Calculated properties

SiHCl insertion step at the H₃Si–SiH₃ bond / CCSD(T) (PySCF, basis: jun-cc-pV(T+d)Z) / energy of the insertion transition state relative to the free reactants: 27.68 kJ mol⁻¹ / Δ_rE: -181.28 kJ mol⁻¹ / S–T splitting of the inserting fragment: 141.52 kJ mol⁻¹
Ga(CH₃) insertion step at the H₃Si–GeH₃ bond / MP2 (Psi4) / energy of the insertion transition state relative to the free reactants: 81.56 kJ mol⁻¹ / Δ_rE: -92.76 kJ mol⁻¹ / S–T splitting of the inserting fragment: 218.31 kJ mol⁻¹